{"formula": "diamond cubic Si", "sg": "Fd-3m", "case": "substitutional S impurity (S_Si), charge +1, spin 1/2, about Td symmetry", "xc": "PBEsol on HSE06 geometries", "net spin on all the S atoms [electrons]": 0.05, "net spin on all the Si atoms [electrons]": 0.95}